DFT results

Formula; Space group; Case; Theory; Closest nickel–oxygen distance, charge state -1 [angstrom]; Distance of the Ni atom from the lattice site, charge -1 [angstrom]; Closest nickel–oxygen distance, charge state -2 [angstrom]; Distance of the Ni atom from the lattice site, charge -2 [angstrom]
YAG (YAG); No. 230; nickel-on-yttrium substitution; r2SCAN meta-GGA; 2.04; 0.56; 2.00; 0.93